Relaxed structures from a DFT study of an extra O atom in amorphous Ru46W28N26

They can include metastable forms, forms that only their symmetry keeps from distorting, and reference structures, such as a clean host or a free molecule. Many lattices were held, and may come from another functional. Learned potentials proposed many of the starting structures, and made any amorphous part.

A cell of the glass with one added O atom (28 N, 1 O, 50 Ru and 30 W atoms), relaxed in r2SCAN:
109
Lattice="11.2891 -0.0364 0.0579 -0.0353 11.4245 0.0046 0.0529 0.0069 11.0305" pbc="T T T"
W 6.606 10.525 0.251
Ru 6.302 7.377 0.529
W 3.797 11.316 0.619
N 5.573 0.843 0.907
Ru 9.121 6.856 0.911
Ru 10.741 1.327 0.951
Ru 2.158 5.665 1.091
Ru 1.376 3.156 1.332
Ru 7.981 4.505 1.494
Ru 10.675 4.762 1.509
Ru 5.411 5.001 1.577
W 0.482 7.578 1.726
Ru 1.835 0.667 1.831
N 4.36 3.197 1.769
W 3.988 7.259 1.783
W 8.172 8.969 1.781
Ru 2.521 9.407 1.782
W 6.24 2.462 1.871
Ru 5.295 9.455 2.079
W 10.816 10.504 2.169
Ru 8.455 0.326 2.295
N 10.951 2.845 2.31
N 2.201 4.421 2.63
W 9.124 2.71 2.855
Ru 7.164 6.71 2.88
N 0.774 9.03 3.07
N 5.111 6.294 3.346
N 6.763 8.766 3.303
N 9.189 9.897 3.34
W 3.422 2.769 3.407
Ru 3.624 11.401 3.396
Ru 1.13 5.792 3.509
W 9.685 5.963 3.466
N 6.967 0.094 3.591
N 6.961 2.849 3.7
N 0.015 11.294 4.112
W 5.733 4.504 4.174
W 2.359 8.375 4.25
Ru 5.582 1.414 4.281
O 1.731 2.453 4.313
N 9.238 4.192 4.328
N 10.17 7.585 4.445
N 4.373 8.613 4.607
W 5.784 10.21 4.567
N 9.151 1.564 4.688
W 8.256 8.43 4.74
N 3.86 4.205 4.825
W 1.56 0.663 4.875
W 10.801 9.414 4.896
N 2.582 10.376 4.866
N 2.132 6.626 5.052
Ru 8.26 11.092 5.076
W 5.699 7.186 5.186
Ru 7.887 5.471 5.317
W 7.837 2.871 5.539
Ru 3.904 0.05 6.107
Ru 10.187 4.215 6.074
Ru 4.798 2.992 6.222
W 2.584 5.082 6.186
W 10.179 1.229 6.344
N 0.821 4.459 6.318
Ru 10.109 7.132 6.449
N 0.818 1.377 6.506
W 3.894 9.04 6.498
Ru 6.306 0.894 6.747
N 4.368 6.939 6.77
N 11.123 8.99 6.764
Ru 6.803 9.79 6.939
Ru 5.863 5.44 7.104
Ru 7.601 7.376 7.157
N 3.049 3.075 7.271
N 2.287 8.697 7.628
W 9.315 9.386 7.581
W 1 2.98 7.688
N 9.899 11.267 7.745
W 8.414 4.965 7.756
Ru 6.701 3.083 7.994
Ru 0.096 5.436 8.048
Ru 3.817 1.514 8.24
Ru 9.34 2.683 8.192
W 2.879 6.783 8.211
W 8.067 0.36 8.424
Ru 4.173 4.218 8.437
Ru 5.276 8.009 8.371
Ru 0.491 8.116 8.37
Ru 5.226 10.655 8.697
W 2.747 10.135 8.874
N 1.32 0.017 9.179
Ru 9.369 7.172 9.151
Ru 10.776 0.851 9.332
Ru 6.863 6.252 9.419
Ru 7.45 8.945 9.462
Ru 2.025 4.678 9.724
W 5.778 1.646 10.012
Ru 11.126 3.388 9.975
N 7.641 0.705 10.307
N 3.796 1.583 10.304
W 1.817 1.677 10.267
Ru 9.047 4.777 10.288
Ru 4.152 6.248 10.326
Ru 0.081 6.221 10.422
Ru 6.568 4.022 10.521
Ru 1.93 8.018 10.636
Ru 4.351 8.975 10.695
Ru 10.659 8.716 10.829
Ru 3.898 3.585 10.948
W 8.625 2.287 11.01
Ru 1.089 10.592 10.957
Ru 9.177 10.795 10.999

A cell of the glass after its guest was taken out (28 N, 50 Ru and 30 W atoms), relaxed in r2SCAN:
108
Lattice="11.2891 -0.0364 0.0579 -0.0353 11.4245 0.0046 0.0529 0.0069 11.0305" pbc="T T T"
W 6.597 10.5 0.233
Ru 6.275 7.372 0.548
W 3.785 11.318 0.628
N 5.595 0.808 0.855
Ru 10.741 1.337 0.945
Ru 9.094 6.871 0.888
Ru 2.201 5.657 1.167
Ru 1.368 3.138 1.417
Ru 7.936 4.54 1.467
Ru 10.662 4.799 1.514
Ru 5.352 4.95 1.641
W 6.354 2.386 1.775
N 4.445 3.065 1.847
W 3.974 7.267 1.838
W 0.494 7.611 1.756
W 8.168 8.975 1.766
Ru 2.522 9.419 1.792
Ru 1.817 0.73 1.933
Ru 5.292 9.462 2.089
W 10.843 10.517 2.214
Ru 8.468 0.322 2.311
N 10.903 2.885 2.281
W 9.078 2.75 2.815
N 2.154 4.432 2.755
Ru 7.135 6.701 2.894
N 0.78 9.056 3.112
N 6.769 8.758 3.29
N 9.186 9.884 3.33
W 3.305 2.893 3.403
N 5.091 6.287 3.378
Ru 3.734 11.372 3.356
W 9.624 5.944 3.47
N 6.958 0.067 3.602
Ru 1.052 5.839 3.551
N 6.92 2.86 3.678
W 5.699 4.488 4.207
Ru 5.58 1.426 4.255
N 9.186 4.18 4.332
W 2.387 8.369 4.258
N 10.185 7.533 4.443
N 11.228 11.226 4.398
W 1.659 0.639 4.607
N 9.14 1.539 4.571
W 5.811 10.158 4.592
W 8.244 8.392 4.739
N 4.4 8.582 4.659
N 2.637 10.382 4.828
N 3.806 4.212 4.857
W 10.738 9.37 4.935
N 2.137 6.648 5.075
Ru 8.262 11.072 5.071
W 5.668 7.109 5.252
Ru 7.852 5.445 5.352
W 7.859 2.827 5.51
N 0.952 1.801 6
Ru 3.885 0.067 6.072
W 10.338 1.276 6.103
Ru 10.187 4.239 6.058
Ru 4.727 2.961 6.212
W 2.581 5.128 6.223
N 0.808 4.548 6.283
Ru 10.084 7.144 6.476
W 3.901 9.049 6.539
Ru 6.308 0.848 6.679
N 4.327 6.892 6.802
N 11.132 8.957 6.787
Ru 6.859 9.787 6.98
Ru 5.887 5.423 7.216
Ru 7.619 7.367 7.179
N 3.026 3.08 7.298
W 0.977 3.009 7.619
W 9.373 9.49 7.633
N 9.994 11.372 7.573
N 2.296 8.686 7.651
W 8.414 4.916 7.787
Ru 6.699 3.025 7.963
Ru 9.365 2.621 8.088
Ru 0.119 5.429 8.068
Ru 3.768 1.482 8.232
W 2.893 6.77 8.283
W 8.103 0.416 8.372
Ru 5.305 8.005 8.362
Ru 0.504 8.12 8.399
Ru 4.154 4.163 8.496
Ru 5.231 10.643 8.7
W 2.755 10.122 8.898
N 1.378 0.046 9.203
Ru 9.4 7.175 9.162
Ru 10.804 0.813 9.271
Ru 7.498 8.923 9.45
Ru 6.922 6.288 9.472
Ru 1.991 4.639 9.804
Ru 11.068 3.36 9.95
W 5.755 1.609 9.954
W 1.785 1.753 10.235
N 7.646 0.672 10.258
N 3.768 1.568 10.313
Ru 9.019 4.781 10.282
Ru 4.166 6.184 10.347
Ru 6.513 4.012 10.495
Ru 0.088 6.243 10.453
Ru 1.925 8.031 10.669
Ru 4.333 8.97 10.714
Ru 10.675 8.722 10.849
W 8.592 2.265 10.992
Ru 3.883 3.555 11.031
Ru 1.107 10.66 11.008
Ru 9.173 10.784 10.998

A cell of the glass with one added O atom (28 N, 1 O, 50 Ru and 30 W atoms), relaxed in r2SCAN:
109
Lattice="11.2891 -0.0364 0.0579 -0.0353 11.4245 0.0046 0.0529 0.0069 11.0305" pbc="T T T"
Ru 3.702 3.537 0.064
W 6.698 10.682 0.107
W 3.762 11.26 0.423
Ru 6.342 7.172 0.532
N 5.505 0.863 0.735
Ru 10.665 1.484 0.935
Ru 2.211 5.574 1.04
Ru 9.13 6.841 1.032
Ru 10.58 4.656 1.443
W 6.344 2.343 1.747
Ru 7.774 4.645 1.692
W 3.956 7.255 1.746
W 8.083 9.013 1.665
Ru 2.516 9.393 1.747
Ru 1.811 0.637 1.842
N 4.459 3.024 1.849
Ru 5.074 4.977 1.795
W 0.558 7.429 1.785
Ru 1.403 3.25 1.857
Ru 5.368 9.453 1.903
Ru 8.452 0.313 2.178
W 10.805 10.576 2.257
N 10.853 2.915 2.374
W 9 2.775 2.843
Ru 3.994 0.098 3.015
Ru 7.196 6.814 3.03
N 0.789 9.022 2.962
N 9.104 9.924 3.154
N 6.728 8.851 3.29
N 1.743 2.051 3.407
Ru 1.044 5.683 3.388
N 5.103 6.425 3.419
N 6.971 0.142 3.471
W 3.56 2.736 3.506
W 9.74 6.06 3.539
N 6.983 3.018 3.63
W 2.307 8.176 4.129
W 5.859 4.643 4.228
N 9.248 4.268 4.334
Ru 5.838 1.468 4.375
W 5.648 10.28 4.402
N 11.107 11.188 4.369
W 1.835 0.359 4.476
N 10.163 7.779 4.518
N 9.08 1.67 4.632
N 4.22 8.739 4.613
W 8.315 8.705 4.682
N 3.964 4.214 4.79
N 2.095 6.445 4.871
W 11.272 9.363 5.049
Ru 8.019 11.363 5.138
W 5.621 7.384 5.215
N 1.938 9.814 5.306
Ru 7.99 5.572 5.448
W 7.837 3.023 5.591
Ru 3.918 0.529 5.69
Ru 10.31 4.217 5.979
N 0.944 4.332 6.05
W 10.314 1.323 6.082
O 0.975 1.426 6.085
W 2.709 5.038 6.231
Ru 4.873 3.166 6.3
W 3.66 9.356 6.408
Ru 10.063 7.192 6.5
N 4.163 6.72 6.561
Ru 6.7 9.826 6.818
N 11.097 8.993 6.931
Ru 6.324 1.109 6.985
Ru 5.767 5.569 7.019
Ru 7.546 7.419 7.117
N 3.043 3.211 7.313
N 9.891 -0.004 7.509
W 9.242 9.512 7.461
N 3.494 11.076 7.451
W 0.963 2.985 7.571
N 2.299 8.572 7.727
W 8.952 5.202 7.896
Ru 0.373 5.445 7.86
Ru 9.317 2.666 7.981
Ru 3.774 1.552 8.117
Ru 5.178 7.929 8.095
Ru 6.896 3.524 8.155
W 2.778 6.715 8.25
W 8.044 0.36 8.424
Ru 4.232 4.162 8.597
Ru 0.453 8.179 8.564
Ru 5.106 10.66 8.69
W 2.584 10.045 9
Ru 10.723 0.938 9.245
Ru 9.252 7.431 9.185
N 1.351 0.192 9.259
Ru 6.817 6.183 9.251
Ru 7.185 8.968 9.453
Ru 1.935 4.592 9.745
W 5.619 1.831 9.841
Ru 10.907 3.561 9.777
N 7.454 0.953 10.181
N 3.622 1.623 10.285
W 1.624 1.878 10.341
Ru 4.178 6.2 10.283
Ru 8.83 4.921 10.431
Ru 11.292 6.174 10.374
Ru 4.477 8.918 10.559
Ru 6.318 4.192 10.719
Ru 1.978 7.938 10.694
Ru 1.008 10.57 10.919
W 8.529 2.375 11.009
Ru 10.672 8.669 11.02
Ru 9.346 10.764 10.96

A cell of the glass after its guest was taken out (28 N, 50 Ru and 30 W atoms), relaxed in r2SCAN:
108
Lattice="11.2891 -0.0364 0.0579 -0.0353 11.4245 0.0046 0.0529 0.0069 11.0305" pbc="T T T"
Ru 3.685 3.499 0.132
W 6.781 10.623 0.09
W 3.713 11.114 0.274
Ru 6.423 7.238 0.507
N 5.403 0.628 0.869
Ru 10.707 1.437 0.896
Ru 9.005 6.759 1.025
Ru 2.413 5.576 1.343
Ru 10.544 4.69 1.403
Ru 2.51 9.281 1.621
Ru 7.743 4.497 1.746
N 4.699 3.007 1.817
Ru 1.396 3.22 1.78
W 0.498 7.235 1.761
W 4.126 7.268 1.805
W 8.149 9.005 1.761
Ru 5.414 9.461 1.838
Ru 1.813 0.504 1.852
W 6.409 1.922 1.906
Ru 5.155 4.975 1.86
W 10.904 10.406 2.054
Ru 8.64 0.237 2.21
N 10.854 2.906 2.331
Ru 4.198 0.31 2.783
W 9.068 2.75 2.936
N 0.783 8.908 2.907
Ru 7.184 6.814 3.046
N 6.915 0.328 3.3
N 1.808 1.996 3.288
N 6.761 8.919 3.287
N 9.309 9.963 3.273
W 3.561 2.915 3.37
Ru 1.018 5.619 3.482
W 9.667 6.051 3.547
N 5.13 6.426 3.485
N 7.047 3.105 3.665
W 2.342 8.162 4.064
W 5.855 4.635 4.306
W 5.616 10.41 4.284
Ru 5.765 1.67 4.439
N 9.317 4.284 4.389
W 1.676 0.48 4.532
N 10.107 7.771 4.504
N 4.275 8.776 4.498
W 8.33 8.779 4.688
N 9.119 1.715 4.77
N 3.919 4.253 4.79
N 2.09 6.487 4.892
W 11.251 9.36 4.978
Ru 7.912 0.077 5.123
N 1.948 9.809 5.126
W 5.647 7.446 5.244
N 11.136 11.338 5.152
Ru 7.988 5.506 5.537
Ru 3.767 0.594 5.598
W 7.857 2.977 5.711
Ru 10.275 4.244 6.11
N 0.93 4.401 6.053
W 2.711 5.114 6.24
W 10.353 1.272 6.259
Ru 4.716 3.181 6.328
W 3.653 9.324 6.286
N 4.164 6.757 6.505
Ru 10.085 7.18 6.483
Ru 6.632 9.862 6.737
N 11.093 8.96 6.851
Ru 6.226 1.117 6.974
Ru 5.707 5.551 7.04
Ru 7.51 7.414 7.095
N 2.935 3.209 7.321
W 9.202 9.551 7.28
N 3.476 11.048 7.347
W 0.895 2.95 7.431
N 2.281 8.548 7.626
N 9.915 11.348 7.657
Ru 0.448 5.457 7.893
W 9.077 5.414 8.041
Ru 3.646 1.513 8.095
Ru 9.223 2.849 8.15
Ru 5.17 7.949 8.057
Ru 6.821 3.552 8.155
W 2.824 6.752 8.297
W 8.054 0.443 8.362
Ru 0.442 8.207 8.549
Ru 4.096 4.136 8.657
Ru 5.04 10.656 8.655
W 2.549 10.037 8.872
Ru 9.209 7.701 9.133
N 1.365 0.248 9.187
Ru 10.714 0.993 9.216
Ru 6.877 6.166 9.259
Ru 7.111 9.049 9.346
W 5.561 1.876 9.776
Ru 11.141 3.558 9.768
Ru 1.974 4.98 9.973
N 7.313 0.937 10.107
N 3.647 1.584 10.314
Ru 4.356 6.155 10.326
Ru 10.969 6.187 10.275
W 1.664 1.879 10.359
Ru 8.802 4.591 10.424
Ru 4.459 8.845 10.481
Ru 6.293 4.17 10.746
Ru 1.921 7.722 10.668
Ru 1.005 10.524 10.77
Ru 9.431 10.726 10.918
W 8.512 2.187 11.056
Ru 10.662 8.593 11.054

A cell of the glass after its guest was taken out (28 N, 50 Ru and 30 W atoms), relaxed in r2SCAN:
108
Lattice="11.2891 -0.0364 0.0579 -0.0353 11.4245 0.0046 0.0529 0.0069 11.0305" pbc="T T T"
W 8.484 2.261 0.078
Ru 3.669 3.496 0.123
W 6.797 10.691 0.061
W 3.737 11.175 0.413
Ru 6.408 7.242 0.507
N 5.477 0.737 0.713
Ru 10.695 1.516 1.005
Ru 9.106 6.672 1.104
Ru 2.392 5.508 1.316
Ru 10.562 4.43 1.387
W 8.113 8.959 1.62
Ru 2.509 9.284 1.622
W 0.491 7.2 1.729
W 4.077 7.269 1.734
Ru 1.807 0.528 1.789
N 4.763 3.035 1.763
Ru 7.724 4.479 1.756
Ru 5.365 9.475 1.839
Ru 5.146 5.003 1.863
W 6.415 1.893 1.954
Ru 1.491 3.182 2.042
W 10.882 10.445 2.125
Ru 8.575 0.218 2.214
N 10.933 2.829 2.55
N 0.792 8.844 2.851
W 9.054 2.721 2.957
Ru 7.178 6.776 3.021
N 9.167 9.873 3.125
N 6.761 8.866 3.221
Ru 3.863 0.243 3.3
N 6.85 0.269 3.274
N 2.06 1.774 3.407
W 3.715 2.905 3.351
Ru 0.978 5.551 3.448
W 9.683 5.973 3.528
N 5.136 6.414 3.451
N 7.012 2.999 3.724
W 2.326 8.101 4.037
N 11.272 11.091 4.144
W 5.88 4.614 4.296
W 5.689 10.305 4.297
N 9.27 4.228 4.434
N 10.157 7.684 4.452
N 4.25 8.707 4.489
Ru 5.752 1.55 4.572
W 8.37 8.699 4.626
W 1.711 0.343 4.753
N 9.162 1.643 4.769
N 3.951 4.24 4.791
N 2.131 6.397 4.818
W 11.278 9.264 4.904
Ru 7.944 0.041 5.162
W 5.66 7.413 5.203
N 1.971 9.715 5.178
Ru 8 5.525 5.545
W 7.888 2.983 5.672
Ru 4.115 0.109 6.145
Ru 10.305 4.254 6.106
N 0.96 4.409 6.093
N 0.99 1.458 6.151
W 10.307 1.287 6.316
Ru 4.805 3.207 6.347
W 2.758 5.102 6.264
W 3.71 9.248 6.328
N 4.189 6.732 6.491
Ru 10.088 7.161 6.47
N 11.134 8.923 6.809
Ru 6.66 9.837 6.786
Ru 5.756 5.562 7.043
Ru 6.274 1.182 7.1
Ru 7.541 7.448 7.078
W 9.258 9.584 7.135
N 3.037 3.176 7.32
W 1.019 2.985 7.507
N 2.315 8.715 7.708
N 9.982 11.344 7.713
Ru 0.469 5.509 7.866
W 9.106 5.394 8.04
Ru 9.313 2.807 8.118
Ru 5.204 7.924 8.096
Ru 3.672 1.525 8.242
Ru 6.927 3.589 8.192
W 2.841 6.826 8.269
W 8.105 0.335 8.403
Ru 0.47 8.255 8.549
Ru 5.105 10.685 8.645
Ru 4.157 4.162 8.663
W 2.677 10.263 8.842
Ru 9.24 7.733 9.083
N 1.362 0.299 9.241
Ru 10.713 1.013 9.303
Ru 6.902 6.174 9.252
Ru 7.138 9.003 9.406
W 5.596 1.855 9.848
Ru 11.112 3.609 9.792
Ru 1.988 5.027 9.908
N 7.42 0.99 10.118
Ru 4.364 6.212 10.292
Ru 11.001 6.216 10.26
N 3.63 1.604 10.368
W 1.63 1.901 10.463
Ru 8.794 4.677 10.451
Ru 4.439 8.917 10.498
Ru 6.281 4.228 10.734
Ru 1.919 7.741 10.673
Ru 1.029 10.467 10.765
Ru 10.655 8.619 11.041
Ru 9.475 10.797 10.962

A cell of the glass after its guest was taken out (28 N, 50 Ru and 30 W atoms), relaxed in r2SCAN:
108
Lattice="11.2891 -0.0364 0.0579 -0.0353 11.4245 0.0046 0.0529 0.0069 11.0305" pbc="T T T"
W 6.614 10.586 0.224
Ru 6.257 7.271 0.572
W 3.816 11.325 0.602
N 5.568 0.892 0.88
Ru 2.103 5.598 0.918
Ru 9.166 6.875 0.913
Ru 10.735 1.409 0.97
Ru 7.942 4.559 1.506
Ru 10.691 4.753 1.454
Ru 5.371 4.999 1.65
W 8.161 8.993 1.692
N 4.34 3.215 1.836
W 3.819 7.205 1.802
W 0.501 7.538 1.781
Ru 2.513 9.43 1.75
Ru 1.86 0.689 1.853
W 6.252 2.478 1.891
Ru 1.412 3.271 1.859
Ru 5.308 9.411 1.991
W 10.842 10.538 2.151
Ru 8.477 0.312 2.277
N 10.867 2.927 2.327
W 9.037 2.731 2.837
Ru 7.171 6.719 2.908
N 0.771 9.042 3.067
N 6.773 8.768 3.22
Ru 1.176 5.797 3.342
N 9.193 9.877 3.254
N 1.775 2.061 3.429
N 5.105 6.281 3.358
Ru 3.716 11.283 3.424
W 3.644 2.615 3.486
W 9.707 5.974 3.457
N 7.02 0.04 3.587
N 7 2.83 3.724
W 5.783 4.502 4.199
W 2.364 8.312 4.203
N 11.243 11.229 4.203
N 9.254 4.215 4.315
Ru 5.704 1.323 4.359
N 10.138 7.589 4.454
W 5.812 10.126 4.524
N 4.366 8.578 4.572
W 1.579 0.62 4.746
N 9.157 1.568 4.665
W 8.238 8.436 4.713
N 3.856 4.146 4.765
N 2.132 6.545 4.938
W 10.73 9.421 4.901
N 2.584 10.339 4.856
Ru 8.258 11.117 5.107
W 5.673 7.166 5.17
Ru 7.91 5.493 5.326
W 7.885 2.882 5.571
Ru 3.921 0.064 6.062
Ru 10.22 4.232 6.059
Ru 4.817 3.038 6.245
N 0.859 4.488 6.21
W 2.642 5.085 6.213
W 10.272 1.295 6.258
N 0.928 1.584 6.263
W 3.843 9.044 6.448
Ru 10.091 7.185 6.469
N 4.263 6.875 6.686
N 11.074 9.038 6.77
Ru 6.285 0.957 6.858
Ru 6.818 9.851 6.97
Ru 5.853 5.475 7.097
Ru 7.591 7.425 7.127
N 3.071 3.136 7.303
W 0.993 3.052 7.639
N 2.26 8.749 7.624
W 9.309 9.473 7.65
W 8.478 5.042 7.748
N 9.96 11.359 7.689
Ru 6.768 3.176 8.018
Ru 0.133 5.503 7.974
Ru 3.793 1.52 8.246
Ru 9.388 2.731 8.164
W 2.858 6.834 8.192
Ru 5.274 8.007 8.262
W 8.127 0.469 8.415
Ru 0.473 8.185 8.391
Ru 4.261 4.18 8.513
Ru 5.19 10.679 8.704
W 2.753 10.181 8.871
N 1.478 0.245 9.232
Ru 9.319 7.238 9.161
Ru 10.832 0.917 9.321
Ru 6.834 6.259 9.391
Ru 7.334 8.924 9.526
Ru 2.03 4.678 9.605
Ru 11.092 3.49 9.933
W 5.735 1.706 9.988
N 7.636 0.78 10.279
N 3.745 1.665 10.341
Ru 8.991 4.845 10.303
Ru 4.11 6.251 10.278
W 1.758 1.866 10.429
Ru 0.112 6.276 10.356
Ru 6.508 4.049 10.558
Ru 1.943 8.05 10.637
Ru 4.385 8.967 10.65
Ru 10.678 8.765 10.842
Ru 1.107 10.63 10.889
W 8.633 2.346 10.994
Ru 3.825 3.661 11.027
Ru 9.19 10.838 10.953

A cell of the glass after its guest was taken out (28 N, 50 Ru and 30 W atoms), relaxed in r2SCAN:
108
Lattice="11.2891 -0.0364 0.0579 -0.0353 11.4245 0.0046 0.0529 0.0069 11.0305" pbc="T T T"
W 6.584 10.587 0.275
Ru 6.238 7.352 0.539
W 3.769 11.353 0.639
N 5.545 0.904 0.93
Ru 10.729 1.443 0.918
Ru 2.099 5.596 0.907
Ru 9.109 6.894 0.875
Ru 7.947 4.577 1.446
Ru 10.677 4.795 1.436
Ru 5.381 5.053 1.576
W 8.121 9.005 1.729
N 4.311 3.277 1.827
W 3.782 7.224 1.829
W 0.444 7.554 1.756
Ru 2.447 9.433 1.769
Ru 1.787 0.717 1.885
W 6.23 2.539 1.876
Ru 1.417 3.291 1.884
Ru 5.232 9.457 2.051
W 10.793 10.548 2.139
Ru 8.475 0.357 2.303
N 10.851 2.971 2.263
W 9.031 2.777 2.825
Ru 7.151 6.748 2.874
N 0.719 9.05 3.054
Ru 1.204 5.842 3.314
N 5.082 6.331 3.339
N 6.714 8.796 3.287
N 9.17 9.889 3.265
W 3.565 2.63 3.449
W 9.665 6.032 3.422
Ru 3.623 11.256 3.362
N 7.007 0.09 3.577
N 1.647 2.18 3.554
N 7.001 2.899 3.698
N 11.229 11.261 4.138
W 5.747 4.555 4.16
Ru 5.667 1.389 4.251
N 9.262 4.274 4.287
W 2.32 8.409 4.253
N 10.11 7.635 4.445
W 5.766 10.235 4.542
N 9.184 1.61 4.65
N 4.303 8.717 4.62
N 3.796 4.212 4.671
W 8.222 8.497 4.728
W 1.414 0.78 4.836
N 2.168 6.617 4.927
W 10.783 9.457 4.888
N 2.45 10.487 4.905
W 5.679 7.304 5.146
Ru 8.245 11.168 5.097
Ru 7.888 5.5 5.301
W 7.847 2.861 5.581
Ru 3.837 0.35 5.816
Ru 4.704 3.074 6.148
Ru 10.145 4.202 6.081
N 0.804 4.469 6.124
W 2.581 5.068 6.083
W 10.253 1.27 6.287
Ru 10.08 7.146 6.439
W 3.872 9.163 6.534
Ru 6.26 0.924 6.724
N 4.394 7.087 6.786
N 11.085 9.007 6.752
Ru 6.794 9.826 6.94
Ru 5.815 5.484 7.006
Ru 7.573 7.425 7.165
N 2.952 3.112 7.309
W 0.895 2.982 7.464
N 2.238 8.646 7.577
W 9.312 9.42 7.589
W 8.318 4.986 7.74
N 3.65 10.999 7.656
N 9.941 11.319 7.672
Ru 0.144 5.454 7.928
Ru 6.636 3.099 7.954
W 2.85 6.777 8.128
Ru 4.013 1.581 8.165
Ru 9.281 2.707 8.163
W 8.08 0.411 8.404
Ru 4.186 4.248 8.425
Ru 0.46 8.144 8.376
Ru 5.235 8.103 8.431
Ru 5.325 10.713 8.809
W 2.605 9.976 9.004
Ru 9.34 7.182 9.099
N 1.493 0.214 9.252
Ru 10.853 0.899 9.255
Ru 6.789 6.292 9.377
Ru 7.444 8.977 9.515
Ru 2.003 4.652 9.614
Ru 11.115 3.435 9.831
W 5.784 1.682 10.067
N 7.67 0.751 10.305
N 3.768 1.655 10.286
Ru 9.043 4.796 10.255
Ru 0.083 6.235 10.32
Ru 4.088 6.259 10.255
W 1.781 1.814 10.44
Ru 6.513 4.072 10.48
Ru 1.89 7.998 10.657
Ru 4.292 8.956 10.748
Ru 10.614 8.757 10.789
Ru 1.034 10.63 10.921
W 8.624 2.351 10.992
Ru 3.835 3.645 10.985
Ru 9.176 10.85 10.996

A cell of the glass after its guest was taken out (28 N, 50 Ru and 30 W atoms), relaxed in r2SCAN:
108
Lattice="11.2891 -0.0364 0.0579 -0.0353 11.4245 0.0046 0.0529 0.0069 11.0305" pbc="T T T"
W 6.614 10.578 0.231
Ru 6.252 7.309 0.566
W 3.819 11.335 0.612
N 5.578 0.892 0.89
Ru 2.118 5.605 0.919
Ru 9.157 6.887 0.906
Ru 10.744 1.408 0.967
Ru 7.951 4.562 1.485
Ru 10.703 4.779 1.461
Ru 5.389 5.011 1.624
W 8.165 8.998 1.71
N 4.351 3.233 1.821
Ru 1.416 3.278 1.846
W 3.816 7.207 1.821
W 0.505 7.56 1.778
Ru 2.506 9.441 1.758
Ru 1.858 0.696 1.861
W 6.26 2.487 1.884
Ru 5.296 9.424 2.003
W 10.844 10.538 2.163
Ru 8.483 0.328 2.293
N 10.866 2.939 2.303
W 9.04 2.747 2.831
Ru 7.17 6.718 2.896
N 0.769 9.046 3.084
N 6.768 8.767 3.225
Ru 1.188 5.808 3.329
N 5.103 6.282 3.349
N 9.192 9.888 3.278
N 1.762 2.073 3.429
Ru 3.713 11.285 3.422
W 3.634 2.616 3.457
W 9.694 5.975 3.451
N 7.013 0.043 3.586
N 6.997 2.845 3.721
W 5.765 4.508 4.195
W 2.376 8.316 4.208
N 11.239 11.229 4.233
Ru 5.692 1.339 4.338
N 9.266 4.217 4.321
N 10.133 7.581 4.449
W 5.811 10.133 4.534
N 9.155 1.565 4.65
N 4.375 8.582 4.578
W 1.582 0.627 4.746
N 3.838 4.144 4.748
W 8.229 8.425 4.719
N 2.147 6.548 4.943
W 10.725 9.413 4.902
N 2.586 10.342 4.864
Ru 8.265 11.099 5.095
W 5.679 7.158 5.176
Ru 7.906 5.487 5.33
W 7.888 2.875 5.563
Ru 3.917 0.078 6.058
Ru 10.189 4.216 6.095
W 10.266 1.285 6.248
Ru 4.784 3.009 6.224
N 0.836 4.479 6.205
W 2.61 5.066 6.17
N 0.917 1.589 6.261
Ru 10.079 7.172 6.466
W 3.854 9.053 6.455
N 4.331 6.935 6.738
Ru 6.297 0.918 6.81
N 11.089 9.019 6.761
Ru 6.829 9.836 6.972
Ru 5.873 5.45 7.112
Ru 7.587 7.407 7.151
N 3.054 3.116 7.302
W 0.981 3.046 7.647
N 2.268 8.747 7.626
W 9.318 9.471 7.633
N 9.962 11.355 7.69
W 8.42 5.009 7.77
Ru 6.732 3.11 7.99
Ru 0.127 5.492 7.981
Ru 9.368 2.709 8.175
W 2.866 6.816 8.162
Ru 3.792 1.521 8.26
Ru 5.272 8.045 8.313
W 8.117 0.449 8.419
Ru 0.479 8.178 8.384
Ru 4.241 4.187 8.491
Ru 5.204 10.683 8.713
W 2.76 10.173 8.879
N 1.484 0.239 9.231
Ru 9.34 7.229 9.153
Ru 10.833 0.908 9.322
Ru 6.832 6.286 9.415
Ru 7.394 8.946 9.51
Ru 2.026 4.685 9.611
Ru 11.095 3.477 9.938
W 5.746 1.69 10
N 7.648 0.764 10.289
N 3.755 1.671 10.35
Ru 9.008 4.839 10.292
Ru 4.106 6.259 10.263
W 1.766 1.865 10.42
Ru 0.108 6.278 10.359
Ru 6.526 4.037 10.52
Ru 1.938 8.053 10.639
Ru 4.357 8.97 10.675
Ru 10.676 8.765 10.835
Ru 1.104 10.64 10.896
W 8.637 2.341 10.991
Ru 3.834 3.676 11.013
Ru 9.193 10.847 10.978
